Computed values

NdN (neodymium nitride) (Fm-3m), temperature: 600 by scattering in proportion to the density of states in r2SCAN with spin-orbit coupling => Seebeck coefficient α (no doping, 600 K, 1/τ ∝ DOS) -133 uV/K
Ti2CO2 (R-3m), temperature: 600 by scattering in proportion to the density of states in r2SCAN with spin-orbit coupling => Seebeck coefficient α (no doping, 600 K, 1/τ ∝ DOS) 422 uV/K
HfNiS2 (P6_3mc), temperature: 600 by scattering in proportion to the density of states in r2SCAN with spin-orbit coupling => Seebeck coefficient α (no doping, 600 K, 1/τ ∝ DOS) 173 uV/K
Ti3Se2S4 (C2/m), temperature: 600, bands: hse06 by Boltzmann transport with scattering in proportion to the density of states (r2SCAN's bands fitted to HSE06's, with spin-orbit coupling) => Seebeck coefficient α (no doping, 600 K, 1/τ ∝ DOS) 339 uV/K
PbTe (lead telluride) (R-3m), temperature: 600, bands: hse06 by Boltzmann transport with scattering in proportion to the density of states (r2SCAN's bands fitted to HSE06's, with spin-orbit coupling) => Seebeck coefficient α (no doping, 600 K, 1/τ ∝ DOS) -4 uV/K
PdBr2 (palladium bromide) (Pnnm), temperature: 600 by scattering in proportion to the density of states in r2SCAN with spin-orbit coupling => Seebeck coefficient α (no doping, 600 K, 1/τ ∝ DOS) 352 uV/K
marcasite-type FeSe2 (Pnnm), temperature: 600 by scattering in proportion to the density of states in r2SCAN with spin-orbit coupling => Seebeck coefficient α (no doping, 600 K, 1/τ ∝ DOS) 454 uV/K
CaCl2-type platinum dioxide, temperature: 600 by scattering in proportion to the density of states in r2SCAN with spin-orbit coupling => Seebeck coefficient α (no doping, 600 K, 1/τ ∝ DOS) -128 uV/K
ZnCu2SiTe4 (Pmm2), temperature: 600 by scattering in proportion to the density of states in r2SCAN => Seebeck coefficient α (no doping, 600 K, 1/τ ∝ DOS) -40 uV/K